DFT results

Hf5ZrCN5 (P1), substitutional P impurity at the C site (PC), 1 in 4 by PBE -> density of states within about 0.4 eV of the Fermi level 0.295 states/eV per atom
SnGe9 (Cm) by GFN1-xTB (tight binding) -> density of states within about 0.4 eV of the Fermi level 0.078 states/eV per atom
ZrMoSe2Te2 (Pm), neutral Mo vacancy (VMo), 24-atom cell by LDA -> density of states within about 0.4 eV of the Fermi level 0.594 states/eV per atom
BaCuGaP2 (I-4m2), neutral Cu vacancy (VCu), 25-atom cell by PBE (remark: doubtful) -> density of states within about 0.4 eV of the Fermi level 0.215 states/eV per atom
HfTaNbC3 (I4mm) by PBE -> density of states within about 0.4 eV of the Fermi level 0.320 states/eV per atom
AlB2-type vanadium diboride (P6/mmm), substitutional Fe impurity at the vanadium site (Fe_V), 1 in 8 by LDA -> density of states within about 0.4 eV of the Fermi level 0.448 states/eV per atom, spin polarisation near the Fermi level 4.37 %, net spin moment of the cell 2.171 μB, largest spin moment on one atom 1.638 μB
Au4In3Sn (Pmm2), substitutional Ag impurity at the Au site (AgAu) (next to 2 Au, 3 In and 4 Sn), 25% Ag by LDA -> density of states within about 0.4 eV of the Fermi level 0.350 states/eV per atom
LiHg3 (P63/mmc), neutral Li vacancy (VLi), 24-atom cell by r2SCAN (remark: doubtful) -> density of states within about 0.4 eV of the Fermi level 0.268 states/eV per atom